Computed values

Q: What does r2SCAN give for Mg3Zr (P4/mmm)?
A: The Mg–Mg nearest-neighbor distance is 3.12 Å and the d_NN(Mg–Zr) is 3.16 Å.

Task: estimate the r2SCAN+U+rVV10 result for FeH2I5 (P2_1/m).
Answer: d_NN(H–I) 1.62 Å and d_NN(Fe–I) 2.49 Å

Task: estimate the r2SCAN result for Ca4Pd2AgAu (R-3m).
Answer: d_NN(Ca–Au) 3.05 Å, d_NN(Ca–Pd) 3.06 Å and d_NN(Ca–Ag) 3.11 Å

Q: What does r2SCAN+U give for CsLaCoO4 (P21/m)?
A: The d_NN(Co–O) is 1.77 Å, the d_NN(La–O) is 2.42 Å and the d_NN(Cs–O) is 2.94 Å.

Q: What does r2SCAN give for La8RhAg2 (C2/m)?
A: The d_NN(La–Rh) is 2.96 Å and the d_NN(La–Ag) is 3.04 Å.

Task: estimate the r2SCAN result for Sr2Pd4Ge3Bi (P-4m2).
Answer: d_NN(Pd–Ge) 2.49 Å, d_NN(Pd–Bi) 2.75 Å and d_NN(Sr–Pd) 3.37 Å

Task: estimate the r2SCAN result for Gd2SeCl4 (C2/c).
Answer: d_NN(Gd–Cl) 2.72 Å and d_NN(Gd–Se) 2.88 Å

Q: What does r2SCAN give for Zr3Co2AuAl3 (P-62m)?
A: The d_NN(Au–Al) is 2.60 Å, the d_NN(Co–Al) is 2.63 Å and the d_NN(Zr–Co) is 2.77 Å.